Calculations on a Pca2_1 ZrO₂ (111) slab in vacuum (5 cation layers) (top and bottom surfaces each with 1 adsorbed H₂O per 46 Å² cell, polar direction c) with LDA on r2SCAN+rVV10 geometries (remark: not checked against measurements; it may have no barrier to the lower form; sensitive to the arrangement of H; only metastable) yield an electron potential energy in vacuum outside the positive polar surface minus that outside the negative one of -1.44 eV. Calculations on the gas-phase reaction Ti(N(CH3)2)2Cl2 → TiH(N(CH3)2)Cl2 + CH3NCH2 with ωB97M(2)//PBE0-D3(BJ) (remark: the same calculation in ωB97M-V missed its lab check on main-group barriers; the saddle lies below the separated products) yield a ΔH‡_298 (single step) of 205.7 kJ mol⁻¹. With r2SCAN, we obtain for one added water molecule (whole or as two hydroxyls) in amorphous In-Zn oxide (In:Zn = 1:1) (at a site beside a void where it rests at charge 0 as two hydroxyls, with O bonded to Zn at 1.99 Å, Zn at 2.12 Å, Zn at 2.47 Å, and O bonded to Zn at 2.02 Å, In at 2.22 Å, Zn at 2.36 Å, Fermi level at the conduction band minimum, against water vapour) (remark: a learned potential made the glass; not checked against measurements, and a related check on crystals missed; without dispersion; one site in one model) a formation energy in charge state 0 of -0.83 eV. With PBEsol, we obtain for Mg substitution for Ti at the (011) TB of C54 TiSi₂ (one solute per 1.13 nm² of boundary, lattice parameters ordered a < b < c) (remark: not checked against measurements) a lowest segregation energy, referenced to a substitutional site in bulk TiSi₂ (negative values favour segregation) of -0.68 eV.